Computed values

formula	symmetry	method	result
Sr2Au4Zn3Ga	P-4m2	DFT-PBEsol	near-Fermi-level density of states (DOS, window half-width ≈ 0.4 eV) 0.430 states/eV per atom
Nb3V3Pt2	R32, no. 155	MACE-MPA-0 (machine-learned potential)	lowest optical phonon frequency at Γ (imaginary shown as negative) 67.51 cm-1